Computed values

Calculations on H in the symmetric tilt Σ3(111)/[1-10] GB of fcc Cu (most stable site, one solute atom per 0.66 nm²) with r²SCAN yield a closest H-Cu separation at the solute atom of 1.82 Å, a Bader charge of the H solute of -0.28 e and a volume of the Voronoi polyhedron around the H solute of 6.1 Å^3.